Calculated properties

Compound  Symmetry  Case  Functional  Remark  Result
IrTi6Ge2  #189  neutral Ti-site vacancy (14-fold site), 27-atom simulation cell  HSE  -  density of states within about 0.4 eV of the Fermi energy 0.692 states/eV per atom
Ga4Au3PdY2  #115  neutral Au-on-Y antisite defect, pure-element reservoirs, 30-atom supercell  GGA-PBEsol  -  energy of formation 3.4 eV
Zn8MoTa3  #156  Cu substitutional on Zn (site 1 of 4), on 1 of 24 sublattice sites  HISS  -  density of states within about 0.4 eV of the Fermi energy 0.270 states/eV per atom
ZnHg2Cd3Te6  #6  neutral native Te interstitial, 24-atom simulation cell  HSE  doubtful: the cell, or its vacuum, may be too small for this result  computed energy gap between occupied and unoccupied states 0.000 eV
Al4YMg(100) surface  #71  6.7 Å slab  HSE  -  computed energy gap 0.0 eV
Mo5B3  #69  Ga substitutional on B (10-fold site), on 1 of 12 sublattice sites  GGA-PBEsol  -  density of states within about 0.4 eV of the Fermi energy 0.527 states/eV per atom
Ru2BaBP(100) surface  #107  8.0 Å slab  r²SCAN  -  E_surf 1.7 J/m2
Ni5Pt2Fe2  #12  -  GGA-PBEsol  -  average volume per atom 12 Å³ per atom
Ba4In4AsP3  Pm  -  SevenNet-0 (machine-learned potential)  -  K0 33 GPa
YRe4Si2  P42/mnm  (001) surface, 10.3 Å film  SG4  -  work function φ 4.5 eV
Ca3Cu7Zn2  R-3m  -  LDA  -  computed energy gap 0.0 eV
Hf2TiSe6  P-31m  -  HSE06+D3  -  computed direct band gap 1.422 eV
In3Cu2  #164  -  r²SCAN  -  length of lattice vector a 4.492 Å; c-axis lattice parameter 5.510 Å
Ga2TiHf2(100) surface  #127  3.5 Å slab  HSE  -  density of states within about 0.2 eV of the Fermi energy 0.610 states/eV per atom; spin polarization ratio near the Fermi energy -15.96 %; max. atomic spin moment ms 1.609 μ_B
CaKBrI2(010) surface  #11  4.6 Å slab  HSE03  -  computed energy gap 4.9 eV
Cd3S2Se(10-10) surface  #186  10.9 Å slab  HSE12s  -  computed energy gap 2.2 eV
Cs2Zn2STe2  C2/m  -  GGA-PBEsol  -  electron band mass 0.33 m0
BiSc6Sb2Se3  #12  -  r2SCAN+D3(BJ)+SOC  -  density of states within about 0.4 eV of the Fermi energy 0.478 states/eV per atom; ΔH_mix relative to Sc2BiSe (R-3m) and Sc2SbSe (R-3m) 0.774 meV/atom
MgO  #72  S substitutional on O (site 1 of 3), on 1 of 24 sublattice sites  SevenNet-0 (machine-learned potential)  -  energy of substitution 4.2 eV
AgCuTeO  P4/nmm  (100) surface, 3.8 Å film  SG4  doubtful  density of states within about 0.2 eV of the Fermi energy 0.352 states/eV per atom
Sc4Pd2AgIn  C2/m  -  SOGGA  -  average volume per atom 19 Å³ per atom
Mg3Pd12Al  P4/mmm  neutral Pd vacancy (site 4 of 5), 32-atom cell, from the pure elements  GGA-PBEsol  -  energy of formation 1.3 eV
CrVTa2  #123  -  GGA-PBEsol  -  density of states within about 0.4 eV of the Fermi energy 1.334 states/eV per atom; ΔH_mix relative to V3Cr (P4/mmm) and Ta3Cr (P4/mmm) 1.955 meV/atom
CuAgCo2(11-20) surface  #166  3.9 Å slab  HSE  -  net magnetic moment μ 1.0 μ_B/atom